N$_{4}$TiV$_{3}$ (space group Pm-3m, #221) | r²SCAN | optical reflectivity R at 450 nm 46 % | optical reflectivity R at 550 nm 54 % | optical reflectivity R at 633 nm 62 % | optical reflectivity R at 650 nm 62 %